With ωB97M-V//ωB97X-D3(BJ), we obtain for loss of H⁺ from gas-phase TiHF2⁺ leaving neutral TiF2 (remark: not checked against measurements) a reaction energy for dissociation at 0 K of 7.19 eV.
With HSE06, we obtain for Co on Ga's site in zinc-blende GaAs (F-43m) (with the pure elements as reservoirs) (remark: a hybrid suits this metal reservoir poorly; not checked against measurements) a defect formation energy with E_F halfway between the VBM and CBM of 0.63 eV, a favoured charge state with the Fermi energy at the middle of the band gap of -1 e, a charge-state 0 formation energy (E_F at the VB maximum) of 1.17 eV and a charge-state -1 formation energy (E_F at the VB maximum) of 1.31 eV.
With HSE06 on r2SCAN geometries, we obtain for a Ga atom (bonded to 4 O at 1.81 to 1.87 Å) in underdense amorphous InGaZnO4 of density 5.24 g/cm³ (undefected host, quenched structure no. 7) (remark: such values missed their lab check; a learned potential made the glass) a C_Q(⁷¹Ga) of -17.8 MHz.
Calculations on neodymium-doped TiO2 anatase (2 Nd in place of titanium and 1 vacant oxygen site in 8 formula units) (most stable configuration found, fully relaxed cell, P1 symmetry, ideal anatase axes with a ≤ b) with PBEsol on r2SCAN+rVV10 geometries (remark: not checked against measurements; the anatase cell is probably only metastable; the anatase cell is partly reconstructed) yield a mean Z*_aa(Ti) of 5.43 e, an average Born effective charge of Ti along the b axis of 4.86 e, a mean titanium Born dynamical charge along c of 4.73 e, a mean Z*_aa(Nd) of 4.50 e, an average Born effective charge of Nd along the b axis of 4.12 e and a mean neodymium Born dynamical charge along c of 4.62 e.
With r2SCAN, we obtain for O interstitial in amorphous In-Ga-Zn-O (In:Ga:Zn = 3:2:1) (charge -2, as an oxide ion, with O bonded to Ga at 1.87 Å, Ga at 2.03 Å, In at 2.17 Å, In at 2.53 Å) (remark: a learned potential made the glass) a harmonic frequency of the defect's highest localized mode with the host clamped of 589 1/cm and an AIM charge q(O) of that atom of -1.32 e.
Calculations on the gas-phase dissociation IrCl(PF3)2 → IrCl(PF3) + PF3 with r2SCAN-D4//ωB97X-D3(BJ) (remark: not checked against measurements; includes a large, rough spin-orbit shift) yield a bond dissociation energy at 0 K of 2.86 eV.
Calculations on tetragonal CuZr2 (geometry optimized at the r²SCAN level) with HSE06 + Boltzmann transport with a constant mean free path (remark: not checked against measurements; the lattice has imaginary phonons at 295 K in one or more functionals) yield an orbital MR (B ⊥ I, Bλ = 100 T nm, three-axis average) of 2.4 %, an orbital MR (B ⊥ I, Bλ = 1000 T nm, three-axis average) of 54 %, an orbital Δρ/ρ (B ∥ I, three-axis average, Bℓ = 100 T nm) of 1.1 % and an orbital Δρ/ρ (B ∥ I, three-axis average, Bℓ = 1000 T nm) of 17 %.
With r2SCAN, we obtain for the Nb_Hf–V_O pair in monoclinic hafnium(IV) oxide (O site with 3 Hf ligands, mean bond length 2.08 Å, net spin moment 1 μB when the charge is +2 and 0 μB when it is +1) (remark: such barriers missed their lab check, and real ones can be far lower) a height of the crossing point above the initial-state minimum in the configuration coordinate diagram, electron capture at q = +2 of 0.27 eV and a Marcus barrier for conduction-band electron capture by the +2 charge state of 0.22 eV.
With RPBE on rescaled r2SCAN geometries, we obtain for a free-standing (110) nanofilm (thickness 0.63 nm) of cubic ruthenium monoaluminide (Pm-3m) (3 layers of atoms, upper face decorated with ordered nitrogen adatoms at an areal density of 7.9 nm⁻²) (remark: not checked against measurements) a nitrogen adsorption energy ΔE_ads per adatom (referenced to ½ N2, negative if favorable, without zero-point correction) of 0.19 eV.
With transition-state theory on RPBE//r2SCAN+rVV10, we obtain for the reaction SiHCl2* → SiCl2* + H* (decomposition of an adsorbed fragment; the group's H moves to a surface Ge atom that is two bonds from its site, and its Si atom bonds to a surface Ge atom that is three or more bonds from its site) at the two atoms of one dimer (Ge-SiHCl2 and Ge-H) on Ge-terminated Si(001)-(2×1), clean apart from the reaction site, with Ge as the top atomic layer (cell cross-section 2.36 nm² parallel to the surface) (remark: r2SCAN+rVV10 missed its lab check on barriers; a bare dimer is flat rather than buckled in some state; a lower path may exist; a spin crossing wasn't calculated; its electronic state is in doubt) a log10 of the rate constant in s⁻¹ at 400 °C of 0.2, a log10 of the rate constant in s⁻¹ at 600 °C of 3.1, a log10 of the rate constant in s⁻¹ at 800 °C of 4.9 and a log10 of the rate constant in s⁻¹ at 1000 °C of 6.1.
With r2SCAN, we obtain for a Ga atom (bonded to 4 O; 3.85 Å from the defect) (the higher in shift of 2 such) at interstitial H (charge +1; as a hydroxyl; nearest metals Ga at 2.5 Å, Ga at 2.5 Å, Zn at 2.6 Å, Zn at 2.9 Å and Ga at 3.1 Å) in a-Ga-Zn-O (cation ratio Ga:Zn = 5:1) (remark: not checked against measurements; a learned potential made the glass; without the cell's charged background, about 0.2 eV higher per unit of positive charge; with the core hole its sign may differ) a Ga 1s BE shift (initial state only) vs. mean Ga BE of the defect-free film of -0.07 eV and an initial-state gallium 1s core-electron binding energy minus that of the same atom without the defect of 0.18 eV.
With self-consistent HSE06 on r2SCAN+rVV10 geometries, we obtain for a shorted parallel-plate capacitor made of (0001)-oriented WZ Al0.67Sc0.33N and (111)-oriented, nitrogen-terminated ZrN electrodes (8 cation layers thick, ordered alloy with minority cations in zigzag chains, rock-salt ZrN strained to match the film, abrupt interfaces, single domain) (remark: not checked against measurements; an electrode reconstructed; a hybrid is unreliable in the metal) an E_z in the film (+z along the out-of-plane polarization) of -5.1 MV/cm.
With B2GP-PLYP-D3(BJ)//ωB97X-D3(BJ), we obtain for the gas-phase dissociative ionization e⁻ + GeF4(SMe2) → GeF3(SMe2) + F⁺ + 2 e⁻ (remark: not checked against measurements) a thermochemical threshold E_th(0 K) of 22.43 eV.
With LC-ωPBE-D3(BJ)/SMD//B3LYP-D4, we obtain for the aqueous oxidation of the Ge-Ge bond of GeF3-GeH3 (a cluster model of germanium) by HO2⁻ (3 further explicit waters, etchant at 1 mol/L, multistep oxidation) (remark: this method missed its lab check) a ΔG_RC relative to isolated reactants (T = 25 °C) of 35.3 kJ mol⁻¹, a ΔG for forming the first intermediate, an adduct, from the separate reactants at 25 °C of -45.0 kJ mol⁻¹, a relative free energy at 25 °C of the adduct formed as the second intermediate, with the sum of the isolated reactants set to zero of -19.9 kJ mol⁻¹, a free-energy change from the separated reactants to the third transition state at 25 °C (breaking of the Ge-O bond and transfer of 2 H) of 4.4 kJ mol⁻¹, a G(INT3, adduct) − G(separated reactants) at 25 °C of -56.9 kJ mol⁻¹ and a Gibbs free energy of the fourth intermediate (adduct) relative to the separated reactants at 25 °C of 12.7 kJ mol⁻¹.
Calculations on anatase TiO2 with 3 Hf for Ti in 8 formula units (one quasi-random cell, stress-free, space group P2, the ideal anatase cell's axes a ≤ b, single domain at 0 K and fixed strain) with LDA (remark: the same calculation in r2SCAN+rVV10 missed its lab check) yield a mean static relative permittivity of 55.1, an a-axis static dielectric constant of 72.3, a static permittivity in the b direction of 72.3 and an ε_c(0) of 20.8.
Calculations on the V_Ti–H_i pair in anatase titanium(IV) oxide (I41/amd) (defect charge -3, C1 point symmetry) with PBEsol at r2SCAN's lattice yield a hydrogen–oxygen bond distance in the defect center of 1.017 Å and a H···O distance from the defect H atom to the nearest acceptor it points toward of 1.609 Å.
Calculations on the surface reaction SiICH2CHCH2(a) → CH2CHCH2(a) + SiI(a) over Si-terminated PtSi(011) (axes b < a < c) with harmonic transition-state theory on RPBE//rev-vdW-DF2 yield a log10(k_1/s⁻¹), forward step, T = 200 °C of 7.9, a log10(k_1/s⁻¹), forward step, T = 300 °C of 9.0, a log10(k_1/s⁻¹), forward step, T = 400 °C of 9.8 and a log10 of the site-normalized backward rate constant in s⁻¹ at unit coverages, 300 °C of 10.2.
With DD-PBE0, we obtain for O interstitial in amorphous In-Ga-Zn-O (In:Ga:Zn = 1:4:1) (at a site where it rests at charge 0 as a peroxide ion, with O bonded to Ga at 2.06 Å, In at 2.26 Å, Zn at 2.29 Å, and O bonded to Ga at 1.97 Å, In at 2.17 Å) (remark: a learned potential made the glass; not checked against measurements, and a related check on crystals missed; one site in one model) an E_CBM - E(0/-2) of 1.63 eV and an E(0/-2) - E_VBM of 2.71 eV.
With r2SCAN, we obtain for the bound Cl–vacancy pair, with the vacancy on the Ti site, in orthorhombic titanium disilicide (Fddd) (4 Ti and 6 Si around Cl, one Si hop giving V_Si + Si_Ti, vacancy E_f included, relative to Cl in Cl2(g) and removed Ti in its elemental phase) (remark: not checked against measurements) an E_sol (no ZPE) of 4.94 eV and a zero-point-corrected energy of solution ΔE_sol of 4.96 eV.
With PW6B95-D3(BJ)//ωB97X-D3(BJ), we obtain for the gas-phase reaction Hf(N(CH3)2)4 + cyclo[NHSiH2NHSiH2] → Hf(NHSiH2NHSiH2N(CH3)2)(N(CH3)2)3 (second reactant: a molecular model of a silazane ring of two Si; surface modeled: silicon nitride) (remark: not checked against measurements; the new group bends back onto the metal, which a surface may not allow; a structure keeps a stray imaginary mode; the bond is only partly broken in the product) a heat of reaction ΔH at 298 K of -130.4 kJ mol⁻¹.
With r2SCAN+rVV10, we obtain for GeH4 adsorbed on amorphous Al2O3 with 7.2 F per nm² (coverage 0.90 per nm², intact) (remark: one small patch, and a learned potential made the glass; the surface is metastable, as it has a lower form) a slab deformation energy of 0.11 eV, an adsorbate deformation energy of 0.06 eV, an interaction energy (E_int) of the distorted fragments, adsorbate and surface of -0.64 eV, a change in nonlocal dispersion energy on adsorption of -0.16 eV, a ΔZPE of adsorption of 0.06 eV and a highest harmonic vibrational frequency of the adsorbate of 2228 1/cm.
With LAK on r2SCAN geometries, we obtain for an O atom (bonded to 2 Ga and 1 Zn; 3.89 Å from the defect) at interstitial H (charge -1; as H on metal; nearest metals In at 1.8 Å, In at 2.0 Å, Ga at 2.1 Å, In at 2.6 Å and In at 3.5 Å) in In-Ga-Zn oxide (amorphous, 4:2:3 metal atomic ratio) (remark: such values missed their lab check; a learned potential made the glass; usually not the lowest form at this charge) a nuclear quadrupole coupling constant C_Q of ¹⁷O of 3.59 MHz.
With r2SCAN, we obtain for an O atom (bonded to 2 In and 2 Zn; 2.63 Å from the defect) at interstitial H (charge +1; as a hydroxyl; nearest metals Zn at 2.6 Å, Zn at 2.6 Å, In at 2.6 Å, Zn at 2.8 Å and Zn at 2.8 Å) in In-Ga-Zn oxide (amorphous, 5:1:6 metal atomic ratio) (remark: such values missed their lab check; a learned potential made the glass; includes a lasting rearrangement of the glass) a nuclear quadrupole coupling constant C_Q of ¹⁷O of 2.05 MHz and a quadrupolar asymmetry parameter η_Q of 0.14.
With PBE0-D3(BJ)//ωB97X-D3(BJ), we obtain for the gas-phase dissociative electron attachment e⁻ + InEt2 → InEt + C2H5⁻ (remark: not checked against measurements) a thermochemical threshold E_th(0 K) of 1.31 eV.